- zinc-blende AlAs (F-43m): PBEsol formation enthalpy -0.4 eV atom⁻¹; vs expt.: formation enthalpy = -27.8 kcal/mol (298 K)
- Sc2SnSi3O11 (P1): r2SCAN+D3(BJ) (remark: doubtful) harmonic average of the effective mass of holes over crystal directions 5.113 mₑ